First-principles data

compound & symmetry & case & method & offset of occupied surface levels above the VB edge [eV] & scalar surface stress ½ Tr f (positive if tensile) [N/m] \\
\hline
Mg2RuO4 & P4122 & (110) facet, outermost layer a half layer of Mg, subsurface Mg2Ru2O6 & r²SCAN & 0.15 & 0.5 \\